Computed values

| Crystal | Case | Functional | Remark | Log10 of the equilibrium fractional coverage by the intact molecule, ignoring reactions (250 °C) |
|---|---|---|---|---|
| a-SiO2 (4.1 OH/nm²) | bis(ethylcyclopentadienyl)ruthenium adsorbed on a full inhibitor layer of tris(dimethylamino)(methyl)silane (bound by SiMe(NMe2)3 + H* → SiC5H15N2* + C2H7N; 1.4 per nm²), supercell area 1.45 nm², p_gas = 10 Pa | transition-state theory on rev-vdW-DF2//r²SCAN+rVV10 | not checked against measurements; one patch of a glass that a learned potential made; the slab has a lower form; with estimated vibrations | -7.4 |
| amorphous Si3N4 surface with 4.3 NH2 nm⁻² and 4.3 NH nm⁻² | TiBr4 adsorbed, supercell area 1.16 nm², p_gas = 10 Pa | transition-state theory on ωB97M-V//r²SCAN+rVV10 | not checked against measurements; includes a surface proton's move; one patch of a glass that a learned potential made; the slab has a lower form | 0.0 |
| clean (110) surface of tungsten | tricarbonyl(trimethylenemethane)ruthenium adsorbed on a full inhibitor layer of trimethoxy(propyl)silane (bound by Si(nPr)(OMe)3 → SiC5H13O2* + CH2O* + ½ H2; 2.0 per nm²), less one molecule per cell,, supercell area 1.48 nm², p_gas = 10 Pa | transition-state theory on optB88-vdW//r²SCAN+rVV10 | not checked against measurements; the adsorbed molecule has taken so much charge that it has all but reacted; the reference layer relaxed to a lower form; with estimated vibrations | 0.0 |